Calculations on RaAgAu (P-6m2, no. 187) with linear response in PBEsol yield an electron-phonon mass enhancement parameter λ of 0.22.
Calculations on MgHg2 (I4/mmm, no. 139) with linear response in PBEsol yield an electron-phonon mass enhancement parameter λ of 0.48.
With linear response in PBEsol, we obtain for La2CuSi3 (P-6m2, no. 187) an electron-phonon mass enhancement parameter λ of 0.47.
Calculations on ThRh4Si6 (P-6m2, no. 187) with linear response in PBEsol yield an electron-phonon mass enhancement parameter λ of 0.69.
With linear response in PBEsol, we obtain for YTe2 (P4/nmm, no. 129) an electron-phonon mass enhancement parameter λ of 0.46.
With linear response in PBEsol, we obtain for AuBi (P63/mmc, no. 194) an electron-phonon mass enhancement parameter λ of 0.63.
With linear response in PBEsol, we obtain for ReZn6 (Fm-3m) an electron-phonon mass enhancement parameter λ of 0.18.
With linear response in PBEsol, we obtain for LiScIrGa (F-43m, no. 216) an electron-phonon mass enhancement parameter λ of 0.55.
Calculations on LiZr2MoIn2 (P4/mmm) with linear response in PBEsol yield an electron-phonon mass enhancement parameter λ of 0.85.
Calculations on SrAuGeH (P3m1, no. 156) with linear response in PBEsol yield an electron-phonon mass enhancement parameter λ of 0.38.
Calculations on TiReTc2 (I4/mmm) with linear response in PBEsol yield an electron-phonon mass enhancement parameter λ of 0.91.
With linear response in r²SCAN, we obtain for LiTiNbN3 (Imm2, no. 44) an electron-phonon mass enhancement parameter λ of 0.88.
With linear response in PBEsol, we obtain for LaRh4Al6 (P-6m2, no. 187) an electron-phonon mass enhancement parameter λ of 0.40.
Calculations on ZrCoGeH (P4/nmm, no. 129) with linear response in PBEsol yield an electron-phonon mass enhancement parameter λ of 0.32.
With linear response in PBEsol, we obtain for La4Th (R-3m, no. 166) an electron-phonon mass enhancement parameter λ of 1.21.
With linear response in PBEsol, we obtain for LaCuSnH (P-3m1, no. 164) an electron-phonon mass enhancement parameter λ of 0.35.
Calculations on YNb4TcRu4 (R-3m, no. 166) with linear response in r²SCAN yield an electron-phonon mass enhancement parameter λ of 1.18.
Calculations on aurostibite (AuSb2) with linear response in PBEsol yield an electron-phonon mass enhancement parameter λ of 0.43.
With linear response in PBEsol, we obtain for LaTc2Ga2B (P4/mmm, no. 123) an electron-phonon mass enhancement parameter λ of 0.32.
Calculations on TaAs2S2 (R3m) with linear response in PBEsol yield an electron-phonon mass enhancement parameter λ of 0.82.
With linear response in PBEsol, we obtain for ScIr3B (Pm-3m, no. 221) an electron-phonon mass enhancement parameter λ of 0.34.
Calculations on NaPb7S8 (P4/mmm) with linear response in r²SCAN yield an electron-phonon mass enhancement parameter λ of 0.61.
With linear response in PBEsol, we obtain for AuPb2 (I4/mcm, no. 140) an electron-phonon mass enhancement parameter λ of 0.61.
Calculations on Sn4P3 (R-3m, no. 166) with linear response in PBEsol yield an electron-phonon mass enhancement parameter λ of 0.39.